zinc blende cadmium telluride, La hopping between interstitial positions, 3+ charge state | r²SCAN | migration barrier (in all three dimensions): 0.58 eV
monoclinic hafnium oxide, N hopping between interstitial positions, 3- charge state | r²SCAN (remark: The forms with the most distant displaced atom had only the larger supercell's lighter search, so a lower path is likelier than usual) | migration barrier (along [0 0 1]): 1.30 eV | upper bound on the migration barrier (within the (1 0 0) plane): 1.68 eV | upper bound on the migration barrier (in all three dimensions): 2.84 eV
tetragonal zirconia, Cl hopping between interstitial positions, 1- charge state | HSE06 (remark: The r2SCAN search in the smaller supercell gave a path whose top lies 0.7 eV above this path's highest saddle in that same cell; With this defect the whole of the smaller supercell can distort from the tetragonal structure, and fall in r2SCAN by 1.8 eV) | migration barrier (within the (0 0 1) plane): 1.04 eV
hexagonal lanthanum oxide, V_O-mediated S_O diffusion, neutral charge state | r²SCAN (remark: only the highest hops were relaxed with spin polarisation) | migration barrier (at least along [1 1 0]): 2.73 eV
rock salt magnesium oxide, V_O-mediated F_O diffusion, 1+ charge state | r²SCAN (remark: only the highest hops were relaxed with spin polarisation) | migration barrier (at least along [1 0 1]): 4.00 eV
columbite iron(II) niobate, Fe hopping between interstitial positions, ion charge: 2, path: the easiest | r2SCAN+U on a learned potential's paths | migration barrier: 1.01 eV
α-quartz germanium dioxide, Mo hopping between interstitial positions, 2+ charge state, unpaired electrons: 2 | HSE06 | migration barrier (along [0 0 1]): 1.12 eV